PET-MAD-S 1.6 (machine-learned potential) predicts that ZrTl2Ga (Fmmm) has a shear modulus (Hill average) of 35.39 GPa, a Young's modulus (Hill average) of 91.17 GPa, an elastic constant C11 of 115.0 GPa, an elastic constant C12 of 67.64 GPa, an elastic constant C13 of 42.07 GPa and an elastic constant C33 of 115.0 GPa.